First-principles data

Within r2SCAN, a neutral Bi interstitial in Hf5Bi4 (I4/m) (27-atom cell, Bi-rich) is found to have a defect formation enthalpy ΔH_f of 2.46 eV. The (110) surface plane of MoNb5 (P4/mmm) (4.6-Å-thick slab) was studied in r2SCAN+SOC, where its E_vac − E_F equals 4.42 eV. Te replacing vanadium in tetragonal scheelite bismuth vanadate (1 out of 4) was studied in r2SCAN, where its total magnetization of the cell equals 1 Bohr magnetons and its maximum local spin moment equals 0.207 Bohr magnetons. KNaC2 (Pnma) was studied in r2SCAN+D3(BJ)-ATM, where its ΔH_f equals 0.04 eV per atom. Within BEEF-vdW, the (11-20) surface plane of AlZnV4C2 (P-6m2) (7.2-Å-thick slab) is found to have an E_vac − E_F of 3.96 eV. Within r2SCAN, the (010) surface of Nb2WRuO8 (Cmmm) (10.3 Å film) is found to have an E_vac − E_F of 3.98 eV. HgAg2SiS4 (I-42m) was studied in evGW0@r2SCAN, where its calculated E_gap equals 1.64 eV. Zn replacing Tl in Fe3Tl2S4 (Ibam) (25% Zn-doped) was studied in PBEsol, where its lattice parameter a equals 5.029 Å, its unit cell dimension b equals 10.09 Å, its unit-cell edge length c equals 13.15 Å, its avg. dopant–NN distance (18 neighbors) equals 3.466 Å and its relative change in volume per atom equals 0.867 %. Within HLE17, the (10-10) surface of In2AlAs3 (P63mc) (3.6 Å film) is found to have an ionization potential of 6.25 eV. A neutral Ga-site vacancy (site 2 of 3) in Ga4Ni3MnY2 (P-4m2) (30-atom host supercell, chemical potentials taken from the elemental phases) was studied in PBEsol, where its defect formation enthalpy ΔH_f equals 1.89 eV. Within PBEsol, Nb replacing Cr in Ag2Cr2SbS6 (C2/m) (1 out of 6) is found to have a total magnetization of the cell of 14 Bohr magnetons and a maximum local spin moment of 2.577 Bohr magnetons. Within PBEsol, C substituting for Ge in Ge3Si3N8 (P-6) (1 in 6) is found to have an onset energy of strong light absorption (abs. coeff. 10/μm) of 4.597 eV, a R at 589 nm of 15.48 %, a refractive index n (λ = 589 nm) of 2.297, an extinction coefficient at 589 nm of 0.000, a refractive index n (λ = 193 nm) of 2.708 and an extinction coefficient at 193 nm of 0.866.